Calculated properties

According to HSE, trigonal HfV5 in P-3m1 (in the unit cell of NbV5) has a calculated band gap of 0.00 eV.